At the r2SCAN+rVV10 level, tetragonal Ba3GeS5 (No. 140) (remark: without LO-TO splitting) shows a highest Γ-point phonon frequency of 421 cm^-1.
At the r²SCAN level, orthorhombic strontium uranate (remark: without LO-TO splitting) shows a highest Γ-point phonon frequency of 759 cm^-1.
At the r²SCAN level, BiZrO4 (P-1) (remark: without LO-TO splitting) shows a highest Γ-point phonon frequency of 720 cm^-1.
According to r2SCAN+rVV10, monoclinic SbTeSe3 (No. 11) (remark: has imaginary modes; without LO-TO splitting) has a highest Γ-point phonon frequency of 235 cm^-1.